Simulation summary

Cu4 Mo1 Se8 W1 [I4̄m2] was studied in MACE-MPA-0 (machine-learned potential) (remark: doubtful: it includes the strain energy of another functional's geometry), where its ΔE_mix vs. P4̄2m Cu₂MoSe₄ and P4̄2m Cu₂WSe₄ equals 1.874 meV per atom.